Simulation summary

Ca2Rh3AlSi4 (P-4m2), neutral Ca interstitial (Ca_i), 30-atom supercell | DFT-PBEsol | N(E) within ~0.4 eV of E_F: 0.435 states/eV per atom
MgHf2In3 (Cmmm), Li-for-Mg substitution (LiMg), on 1 of 6 sublattice sites | DFT-PBEsol | N(E) within ~0.4 eV of E_F: 0.375 states/eV per atom
Ti2NbVSi4 (Pmmm), Pb-for-Ti substitution (Pb_Ti) (next to 4 Nb and 8 Si), 25% Pb substitution | DFT-PBEsol | N(E) within ~0.4 eV of E_F: 0.577 states/eV per atom
Y6AuSe5 (C2/m) | DFT-HSE06 | N(E) within ~0.4 eV of E_F: 0.305 states/eV per atom
Ag4Cu3Al (P3m1), Zn substituting for Al, 1 in 4 | DFT-PBEsol | N(E) within ~0.4 eV of E_F: 0.281 states/eV per atom
Ta3RhCo8 (P2/m), Sc substituting for Ta (next to 12 Co), 1 in 6 | DFT-PBEsol | N(E) within ~0.4 eV of E_F: 1.179 states/eV per atom
Sr4SbP2 (I-42d), neutral P on the Sb site (PSb), 28-atom supercell | DFT-r2SCAN | N(E) within ~0.4 eV of E_F: 0.785 states/eV per atom
Pt4GaSn (P4/mmm), neutral Pt on the Sn site (PtSn), 24-atom supercell | DFT-HSE06 | N(E) within ~0.4 eV of E_F: 0.399 states/eV per atom
Pt7Al (Fm-3m), Ga-for-Al substitution (GaAl), on 1 of 4 sublattice sites | DFT-PBEsol | N(E) within ~0.4 eV of E_F: 0.977 states/eV per atom
ScRhAu2 (P4/mmm) | DFT-PBEsol | N(E) within ~0.4 eV of E_F: 0.178 states/eV per atom
Mn5Al8 (R3m), Zn-for-Al substitution (ZnAl) (next to 8 Al and 3 Mn), on 1 of 16 sublattice sites | DFT-r2SCAN (remark: doubtful) | N(E) within ~0.4 eV of E_F: 0.511 states/eV per atom | spin polarisation near the Fermi level: -26.81 % | total magnetic moment per cell: 16.93 μ_B | largest on-site spin moment: 2.662 μ_B
Zr3InC (C2/m) | DFT-HSE06 | N(E) within ~0.4 eV of E_F: 0.355 states/eV per atom
Fe4SeS5 (C2) | PBEsol+SOC | N(E) within ~0.4 eV of E_F: 0.733 states/eV per atom | Fe2Se3–Fe2S3 mixing energy (R-3c endmembers as reference): 8.417 meV atom⁻¹
RuCo2NiAl4 (C2) | DFT (LDA) | N(E) within ~0.4 eV of E_F: 0.417 states/eV per atom | largest on-site spin moment: 0.000 μ_B
PtPdSi (Pm) | DFT-HSE06 | N(E) within ~0.4 eV of E_F: 0.162 states/eV per atom
HfNi6Si4 (P-6m2), neutral H interstitial, 33-atom cell | HSE12s | N(E) within ~0.4 eV of E_F: 0.335 states/eV per atom